First-principles data

Crystal; Space group; System; Method; Remark; Result
InAl2B2N5; #160; -; revPBE; -; directionally averaged hole effective mass (harmonic mean) 0.710 m_e
MoWTe4; #187; -; rVV10; doubtful; directionally averaged hole effective mass (harmonic mean) 1.371 m_e
YTiAl2O6; #146; -; r2SCAN; -; "directionally averaged hole effective mass (harmonic mean) 7.023 m_e; largest atomic spin magnetic moment 0.810 μ_B"
InGa3P3As; #8; -; LDA; -; directionally averaged hole effective mass (harmonic mean) 0.130 m_e
Zr3Si3N8; #174; -; vdW-DF2; doubtful; directionally averaged hole effective mass (harmonic mean) 3.295 m_e
GaTe; -; 2D sheet, +2% in-plane uniaxial strain perpendicular to the shortest lattice vector; PBEsol; -; "directionally averaged hole effective mass (harmonic mean) 0.325 m_e; energy difference ΔE with respect to the unstrained lattice 1.590 meV per atom; uniaxial membrane stress (negative in compression) 0.729 N/m"
Sn3GeSi2N8; #6; -; PBE; doubtful; directionally averaged hole effective mass (harmonic mean) 1.960 m_e
GeSi7C8; #156; -; PBE; -; "directionally averaged hole effective mass (harmonic mean) 0.617 m_e; arithmetic mean of the Voigt and Reuss shear moduli 180.6 GPa; polycrystalline Young's modulus (Hill) 420.0 GPa; C11 473.8 GPa; C12 101.3 GPa"